Calculated properties

When a thin (110)-oriented layer of Rh1 Zn1 (approximately 10 Å thick) is calculated with HSE06, the electronic DOS in a window of about ±0.2 eV centered on the Fermi energy is 0.380 states/eV per atom.

We ran r2SCAN+SOC on the (110) surface plane of MnP-type palladium monogermanide [Pnma, No. 62] (d_slab = 9.1 Å) and found that its work function is 4.49 eV.